{"compound": "bare Rh(111)", "system": "ordered monolayer of the phosphonic acid C6H7O3P (R-PO(OH)2 → RPO3* + H2, R = phenyl), 4.6 molecules per nm², 2 per cell", "method": "r²SCAN+rVV10 on rev-vdW-DF2 geometries", "remark": "not checked against measurements", "reaction energy per molecule (from the uncoated surface and the gas, negative if favourable) [eV]": -1.39, "work function of the uncoated surface [eV]": 5.25}
{"compound": "(1,3-cyclohexadiene)(methylcyclopentadienyl)iridium adsorbed on bare Cu(111)", "system": "molecular adsorption, coverage 0.67 nm⁻²", "method": "vdW-DF2", "remark": "the same calculation in r2SCAN+rVV10 missed its lab check; partly dissociated, with a bond stretched by over 18%", "adsorption energy (negative if bound) [eV]": -0.25}
{"compound": "amorphous indium gallium zinc oxide with an atomic ratio of In:Ga:Zn = 3:1:1", "system": "Zn atom (neighbours O at 2.00, 2.02, 2.05 and 2.11 Å; H at 1.72 Å; nearest metal In at 2.81 Å; 1.72 Å from the defect) at interstitial H (charge -1; as H on metal; nearest metals Zn at 1.7 Å, In at 1.8 Å, Zn at 2.8 Å, Ga at 3.1 Å and In at 3.2 Å)", "method": "LAK on r²SCAN geometries", "remark": "such values missed their lab check; a learned potential made the glass; usually not the lowest form at this charge; the sign means little, as η is near 1", "quadrupole coupling C_Q of ⁶⁷Zn [MHz]": 9.6, "field-gradient asymmetry η": 0.98}
{"compound": "2H-MoSe₂", "system": "Fe replacing Mo (FeMo), chemical potentials referenced to the elemental phases", "method": "r²SCAN+rVV10 with HSE06 band edges", "remark": "not checked against measurements", "formation energy with Fermi level in mid gap [eV]": 2.94, "most stable charge with Fermi level in mid gap [e]": 0.00}
{"compound": "rupture of the silicon–oxygen bond of the low-k organosilicate model compound Si(CH₃)F₂-OSiH₃ by the HF₂⁻ anion in an aqueous medium", "system": "3 added explicit waters, c(etchant) = 1 mol/L, associative path instead of the lowest path located", "method": "PBE0-D3(BJ)/SMD//B3LYP-D4", "remark": "this method missed its lab check; the vibrations don't confirm a saddle", "Gibbs energy barrier at 25 °C (largest rise from the reactants or any minimum reached first) [kJ/mol]": 58.4}
{"compound": "fluorinated monoclinic ZrO₂(1̄11) surface with 18.0 F atoms per nm²", "system": "recoil ejection of F from the surface, topmost F, bonded to 1 surface Zr atom, initial velocity along the outward normal, 1.33 nm² supercell, T = 0 K", "method": "r²SCAN molecular dynamics", "remark": "not checked against measurements", "outward kinetic energy left to the F once it has escaped (estimated after a recoil of 7.175 eV) [eV]": 0.10, "outward kinetic energy left to the F once it has escaped (estimated after a recoil of 7.57 eV) [eV]": 0.50, "outward kinetic energy left to the F once it has escaped (estimated after a recoil of 9.551 eV) [eV]": 2.45}
{"compound": "bare AlN(101̄0) surface", "system": "ordered monolayer of the thiol C10H5F17S (R-SH → RS* + H*, R = 1H,1H,2H,2H-perfluorodecyl, H* on a surface anion), Γ = 2.59 molecules nm⁻², 2/cell", "method": "rev-vdW-DF2", "remark": "not checked against measurements; a packing with broken molecules is lower, so the layer may not last", "reaction energy per molecule (from the uncoated surface and the gas, negative if favourable) [eV]": -3.64, "reaction energy per area (from the uncoated surface and the gas, negative if favourable) [eV/nm²]": -9.4}
{"compound": "cyclo[CCH₂CH₂CHCHCH₂CH₂CH] adsorbed on Ir (111) pre-dosed with 3.7 N per nm²", "system": "cell cross-section 1.61 nm^2", "method": "optB88-vdW//rev-vdW-DF2", "remark": "the same calculation in rev-vdW-DF2 missed its lab check on clean surfaces", "formation energy (against CH4(g) and H2(g)) [eV]": 6.52}
{"compound": "gaseous GeMe3(NSi2H6)", "system": "name: (disilylamino)trimethylgermane", "method": "binary-encounter-Bethe (BEB) theory on G0W0 levels//ωB97X-D3(BJ)", "remark": "not checked against measurements", "total electron-impact ionization cross section at 70 eV [Å²]": 24.0, "total electron-impact ionization cross section at 100 eV [Å²]": 22.8, "total electron-impact ionization cross section at 200 eV [Å²]": 17.4, "total electron-impact ionization cross section at 500 eV [Å²]": 9.87, "total electron-impact ionization cross section at 1000 eV [Å²]": 5.90}
{"compound": "alpha-Al₂O₃", "space_group": "R3̄c, no. 167", "system": "Zn–C defect pair (ZnAl–CO), +2 charge state, S = 1/2, symmetry close to C1", "method": "PBEsol on HSE06 geometries", "net spin on all the Al atoms [electrons]": 0.08, "net spin on all the C atoms [electrons]": 0.54, "net spin on all the O atoms [electrons]": 0.33, "net spin on all the Zn atoms [electrons]": 0.05}
{"compound": "borophosphosilicate glass with a 3:2:14 molar ratio of boron to phosphorus to silicon (model composition Si₂₈B₆P₄O₇₅)", "system": "reaction P-O + HBr → P-Br + H-O of one molecule with one P-O bond, at one 1.56 Å bond picked for a low transition state, with the attacked P bonded to 4 O, and the leaving O to 1 B and 1 P at an angle of 110° to the bond, before the molecule comes", "method": "r²SCAN+rVV10", "remark": "the glass is a bond-switching model", "Bader charge of the attacked P [e]": 3.74, "Bader charge of the leaving O [e]": -1.58}
{"compound": "bare β-Si₃N₄ (0001) surface", "system": "surface Si atom (bonded to 3 N, and to As of the adsorbate; 0.3 Å below the adsorbate-free surface's top heavy atom) beside intact adsorbed AsH3, at a coverage of 0.67/nm²", "method": "r²SCAN on r²SCAN+rVV10 geometries", "remark": "the surface is metastable, as it has a lower form; at best metastable, as a reacted form is lower", "Bader charge of Si (ground state) [e]": 2.89, "Bader charge of Si (with the core hole, counting its charge) [e]": 2.48}
{"compound": "InAl3P4", "space_group": "P-43m", "system": "interstitial Ag, an ordered alloy, with the pure elements as reservoirs", "method": "rev-vdW-DF2 with HSE06 band edges", "remark": "a lower state may be missing; not checked against measurements", "formation energy with Fermi level in mid gap [eV]": 1.82, "most stable charge with Fermi level in mid gap [e]": 1}
{"compound": "(101̄0) face of α-quartz SiO₂ carrying 7.6 vicinal silanol groups per nm²", "system": "etch step (*O)SiF3 + H2O(g) → *OH + SiF3(OH)(g) (H2O breaking the last Si-O back bond; once the site has reacted with 2 HF), supercell cross-section 1.31 nm²", "method": "r²SCAN+rVV10", "Si-O distance at the transition state (a bond that the reaction forms) [Å]": 1.78, "O-H distance at the transition state (a bond that the reaction forms) [Å]": 1.15, "O-H distance at the transition state (a bond that the reaction breaks) [Å]": 1.29, "Si-O distance at the transition state (a bond that the reaction breaks) [Å]": 1.84, "lower bound on the transition state's imaginary frequency [cm-1]": 1013}
{"compound": "interstitial H near the interface of Al2O3 on In-terminated InP(001)", "system": "1.7 Å into the InP from interface 2, the lower cation-terminated (001) face of InP against Al2O3, bonded to 1 P at charge +1, bonded to 1 P at charge -1, Fermi level at the VBM of InP, against H2 molecules", "method": "HSE06", "remark": "one site in one model; its depth differs with its charge; not checked against measurements", "formation energy (charge -1) [eV]": 2.19}
{"compound": "amorphous ternary oxide containing indium and zinc in a mole ratio of 2 to 1", "system": "O atom (of a hydroxyl; neighbours Zn at 2.11 Å (which has 4 O), In at 2.35 Å (6 O), In at 2.44 Å (6 O); H at 0.972 Å; 0.97 Å from the defect) at interstitial H (charge +1; as a hydroxyl; nearest metals Zn at 2.4 Å, In at 2.8 Å, In at 2.8 Å, In at 2.9 Å and In at 3.2 Å)", "method": "LAK with a full core hole on r²SCAN geometries", "remark": "such values missed their lab check; a learned potential made the glass", "shift of the onset of the O K-edge absorption (relative to the same atom without the defect) [eV]": 1.86, "shift of the centroid of the O K-edge absorption (relative to the same atom without the defect) [eV]": 0.87}
{"compound": "titanium silicide TiSi₂", "space_group": "Cmcm, no. 63", "system": "Sb diffusion by exchange with a vacancy, substituting for Si, with an Si vacancy partner, cell setting a < c < b", "method": "r2SCAN", "Bader charge of Sb (in the lowest state) [e]": -0.88, "magnetic moment of Sb (in the lowest state) [μB]": 0, "relaxation volume (in the lowest state) [Å³]": 6.4, "shortest Sb-Si distance (in the lowest state) [Å]": 2.56, "shortest Sb-Ti distance (in the lowest state) [Å]": 2.63}
{"compound": "fivefold-coordinated site on ScF₃(100)", "system": "reaction ScI* + F* + SiI4(g) → ScI2* + SiFI3(g) at a top Sc atom (originally bonded to 5 F), 1.62 nm^2 surface supercell", "method": "HSE06-D3(BJ)//r²SCAN+rVV10", "remark": "not checked against measurements; a state may be metastable; includes a rearrangement of the surface", "reaction energy of the ligand's uptake [eV]": -0.32}
{"compound": "gaseous Hf(O)H", "system": "name: hydridooxohafnium", "method": "G0W0@ωB97X-D3(BJ)//ωB97X-D3(BJ)", "remark": "not checked against measurements", "binding energy of occupied level 1 (counted from the highest, with levels of like energy grouped) [eV]": 7.5, "binding energy of occupied level 2 (counted from the highest, with levels of like energy grouped) [eV]": 10.7, "binding energy of occupied level 3 (counted from the highest, with levels of like energy grouped) [eV]": 11.0, "binding energy of occupied level 4 (counted from the highest, with levels of like energy grouped) [eV]": 11.3, "binding energy of occupied level 5 (counted from the highest, with levels of like energy grouped) [eV]": 11.3, "binding energy of occupied level 6 (counted from the highest, with levels of like energy grouped) [eV]": 11.5}
{"compound": "zirconium silicide ZrSi₂", "space_group": "Cmcm, no. 63", "system": "C interstitial (Cᵢ), additional low-energy C_i geometry, neighbours Si ×3 and Zr ×2, nearest pristine-lattice Si site at 1.83 Å", "method": "r2SCAN", "Bader charge of C [e]": -2.47, "Bader volume of C [Å³]": 13.0}
{"compound": "ZB GaAs", "system": "Pd replacing Ga (PdGa), total magnetic moment 3 μB for q = 0 and 2 μB for q = -1", "method": "DD-r²SCAN + one-dimensional multiphonon theory with HSE06 coupling", "remark": "the spin is unsure; from an extrapolated curve; other routes probably dominate; such values missed their lab check badly, and real capture can be far faster", "direct multiphonon capture cross-section at 300 K (electron capture at charge 0) [cm²]": 1.7e-24, "direct multiphonon capture cross-section at 300 K (hole capture at charge -1) [cm²]": 3.1e-19}
{"compound": "diamond cubic Si", "space_group": "Fd-3m", "system": "Pt on Si's site next to Te on Si's site, charge +1, spin 1/2, about Cs symmetry, nucleus: Si with 3 Si at 2.32 to 2.36 Å and 1 Pt at 2.33 Å, 2.33 Å from the atom with the most spin", "method": "HSE06", "remark": "the isotropic part lacks core polarization", "principal ²⁹Si hyperfine value (smallest in size) [MHz]": -67.8, "principal ²⁹Si hyperfine value (middle in size) [MHz]": -68.9, "principal ²⁹Si hyperfine value (largest in size) [MHz]": -140}
{"compound": "amorphous ternary oxide containing indium and zinc in a mole ratio of 5 to 1", "system": "O atom (bonded to 4 In at 2.18 to 2.45 Å), quenched, defect-free, sample ID 5", "method": "LAK on r²SCAN geometries", "remark": "such values missed their lab check; a learned potential made the glass; the sign means little, as η is near 1", "quadrupole coupling C_Q of ¹⁷O [MHz]": -2.58}
{"compound": "reaction Ni(CH2CHCH2)2(g) + 3 Al(CH3)3(g) → NiAl(s) + 2 Al(CH2CHCH2)(CH3)2(g) + 5/4 C2H4(g) + 5/2 CH4(g)", "method": "ωB97M-V with measured sublimation enthalpies and rev-vdW-DF2's formation energy of the solid", "remark": "this method missed its lab check", "reaction enthalpy at 298 K [eV]": -2.86}
{"compound": "normal Si-Si bond close to the Si(001)/SiO₂ interface in model 3", "system": "1.6 Å into the Si from interface 1, total charge 0, reaction: Si-Si + H2S → Si-SH + H-Si", "method": "RPBE", "remark": "one path at one site in one model; an end point may not be fully relaxed; more than one step, with one saddle converged; not checked against measurements", "energy of the transition state relative to the neutral site alone and H2S in the gas [eV]": 3.66}
{"compound": "amorphous In-Zn oxide (In:Zn = 1:2)", "system": "In atom (bonded to 5 O; to 6 O without the defect; 2.65 Å from the defect) at an O vacancy with two H 4.3 Å away (charge 0; as two H on metals; the missing O was bonded to 4 In; the metals nearest to the vacant site are In at 2.2 Å, In at 2.7 Å, In at 2.7 Å, In at 2.9 Å and Zn at 3.0 Å)", "method": "r2SCAN", "remark": "not checked against measurements; a learned potential made the glass; includes a lasting rearrangement of the glass; with the core hole its sign may differ", "initial-state In 1s binding-energy shift (relative to its element's mean in the defect-free film) [eV]": -0.23, "initial-state In 1s binding-energy shift (relative to the same atom without the defect) [eV]": 0.07}
{"compound": "gas-phase dissociative electron attachment e⁻ + Pt(OH)(hfac) → Pt(OH)⁻ + hfac", "system": "hfac: hexafluoroacetylacetonato", "method": "r²SCAN-D4//ωB97X-D3(BJ)", "remark": "not checked against measurements", "thermochemical threshold energy at 0 K [eV]": 1.96}
{"compound": "gaseous SiF3(hmds)⁻", "system": "doublet, anion of: (bis(trimethylsilyl)amino)trifluorosilane", "method": "ωB97X-D3(BJ)", "remark": "the ion is at best metastable", "zero-point energy [eV]": 6.492}
{"compound": "Hf₀.₅Zr₀.₅O₂ (Pca2₁) doped with Ti at 12.5% of the cation sublattice", "system": "biaxially strained (-2%) (111) film, one Hf₁₄Zr₁₄Ti₄O₆₄ special quasi-random supercell, monodomain state, direction 1 the long axis and direction 3 the polar axis, with P measured from fluorite", "method": "r²SCAN+rVV10", "clamped-ion piezoelectric constant e33 [C/m²]": 0.67, "internal-strain part of the piezoelectric constant e33 [C/m²]": -2.73, "clamped-ion elastic constant C33 [GPa]": 459}
{"compound": "amorphous indium gallium zinc oxide with an atomic ratio of In:Ga:Zn = 1:3:2", "system": "O atom (bonded to 2 Ga; 3.28 Å from the defect) at an O vacancy holding one H (charge +1; as H on metal; the missing O was bonded to 2 In and 1 Ga; nearest metals In at 1.9 Å, In at 2.1 Å, Ga at 2.8 Å, Zn at 3.3 Å and Ga at 3.4 Å)", "method": "r2SCAN", "remark": "not checked against measurements; a learned potential made the glass; without the cell's charged background, about 0.2 eV higher per unit of positive charge; with the core hole its sign may differ", "initial-state O 1s binding-energy shift (relative to its element's mean in the defect-free film) [eV]": -0.46, "initial-state O 1s binding-energy shift (relative to the same atom without the defect) [eV]": -0.10}
{"compound": "W(110) + 0.5 ML O (2×1, 3-fold hollow) + 7.1 Cl(ads) per nm²", "system": "removal of one surface atom as WO2Cl2(g), 1.13 nm^2 surface supercell", "method": "RPBE//r²SCAN+rVV10", "remark": "not checked against measurements; a rebuilt layer, which a real surface needn't reach; an upper bound", "removal energy (at the easiest site found, with any ligands taken from the surface) [eV]": 0.41}
{"compound": "O vacancy holding one H in amorphous Sn-Zn oxide (Sn:Zn = 1:2)", "method": "DD-PBE0", "remark": "a learned potential made the glass; not checked against measurements; some of its traps are shallow in r2SCAN, and may ionise in a larger cell", "standard deviation over sites of the transition level (+1/-1) [eV]": 0.35, "standard deviation over sites of the transition level (+1/-1, after any downhill hop at each charge) [eV]": 0.32}